First-principles data

PBEsol run on Y2Al3As2 (space group C2/m) finished: shortest distance between two atoms = 2.631 Å
PBEsol run on W5Re2 (space group No. 12) finished: shortest distance between two atoms = 2.661 Å
r2SCAN run on HfSnO4 (space group No. 14) finished: shortest distance between two atoms = 2.055 Å
PBEsol run on Li4SiGeO6 (space group No. 8) finished: shortest distance between two atoms = 1.609 Å
PBEsol run on RuNiSi2 (space group P21) finished: shortest distance between two atoms = 2.352 Å
PBEsol run on CsBSe3 (space group No. 14) finished: shortest distance between two atoms = 2.038 Å
PBE run on MoGeSi (space group No. 11) finished: shortest distance between two atoms = 2.476 Å
LDA run on Ni3Sn4 (space group No. 12) finished: shortest distance between two atoms = 2.496 Å
PBEsol run on CrAlB3 (space group Cm) finished: shortest distance between two atoms = 1.784 Å
r2SCAN run on Ta2W2Mo3 (space group No. 12) finished: shortest distance between two atoms = 2.744 Å
PBE run on B1 AgCl, (001) face, film 8.4 angstroms in thickness (remark: doubtful) finished: shortest distance between two atoms = 2.743 Å
PBEsol run on GeSiO4 (space group Pc) finished: shortest distance between two atoms = 1.619 Å
PBEsol run on YNbO4 (space group No. 4) finished: shortest distance between two atoms = 1.920 Å
PBEsol run on MgCd2ZnS4 (space group No. 8) finished: shortest distance between two atoms = 2.337 Å
LDA run on Li2TaSbN4 (space group No. 12) finished: shortest distance between two atoms = 2.080 Å
PBE run on clinopyroxene MgGeO3 (space group C2/c) finished: shortest distance between two atoms = 1.742 Å
PBEsol run on TiNbGe2Si2 (space group No. 5) finished: shortest distance between two atoms = 2.564 Å
PBE run on ZnSiO3 (space group No. 12) finished: shortest distance between two atoms = 1.664 Å
r2SCAN run on B1 NaCl, (001) face, film 8.4 angstroms in thickness (remark: doubtful) finished: shortest distance between two atoms = 2.741 Å
PBE run on Ni3Cd2Sn2 (space group No. 12) finished: shortest distance between two atoms = 2.541 Å
PBEsol run on MgPb (space group C2/m) finished: shortest distance between two atoms = 3.107 Å
PBEsol run on ScAlO3 (space group C2/m) finished: shortest distance between two atoms = 1.766 Å
PBEsol run on Li2Ga2Se3S (space group No. 8) finished: shortest distance between two atoms = 2.286 Å
LDA run on ZrTiSi2 (space group No. 11) finished: shortest distance between two atoms = 2.396 Å
PBE run on Ga2Ge2O7 (space group No. 15) finished: shortest distance between two atoms = 1.733 Å
PBE run on Pb6SeS5 (space group No. 12) finished: shortest distance between two atoms = 2.966 Å
PBEsol run on TiAl (space group No. 12) finished: shortest distance between two atoms = 2.736 Å
PBEsol run on Pt2GeSi (space group No. 11) finished: shortest distance between two atoms = 2.403 Å
r2SCAN run on Ni2Cu5 (space group No. 12) finished: shortest distance between two atoms = 2.478 Å
PBEsol run on AlBN2 (space group No. 8) finished: shortest distance between two atoms = 1.496 Å
PBEsol run on Ba2BiTaO6 (space group No. 12) finished: shortest distance between two atoms = 1.989 Å
PBEsol run on AlB3N3P (space group No. 8) finished: shortest distance between two atoms = 1.395 Å